1. cubic CdO(100) deposited on SiO2(001) (I-42d): r²SCAN+rVV10 shortest distance across 1.70 Å, interface dipole -4.00 eV
2. phosphorene monolayer/Td-MoTe2: r²SCAN+rVV10 with HSE06 band edges (remark: this method failed a lab check: a barrier's change between two contacts, against spectra) electron barrier 0.922 eV, hole barrier 0.595 eV